DFT results

Q: What does DFT (r2SCAN) give for an O atom (bonded to 1 In, 1 Ga and 1 Zn; 2.61 Å from the defect) at an O vacancy holding one H (charge -1; as H on metal; the missing O was bonded to 2 In and 1 Ga; nearest metals Ga at 1.9 Å, In at 2.0 Å, In at 2.2 Å, Zn at 3.3 Å and Zn at 3.4 Å) in reduced-density amorphous InGaZnO4 (ρ = 4.75 g cm⁻³) (remark: not checked against measurements; a learned potential made the glass; the structure isn't a minimum in HSE06; metals trap two of the electrons, and in HSE06 such forms are almost never as stable as charge +1; without the cell's charged background, about 0.2 eV higher per unit of positive charge; with the core hole its sign may differ)?
A: The initial-state oxygen 1s core-electron binding energy minus its mean value in the film without defects is 0.28 eV and the initial-state ΔBE(O 1s) vs. the same atom without the defect is 0.30 eV.